DFT results

rev-vdW-DF2 run on Ni on W's site beside a vacancy of Se in free-standing monolayer 2H-WSe2 (remark: not checked against measurements) finished: formation energy when neutral (from fcc Ni, bcc W and solid Se) = 4.54 eV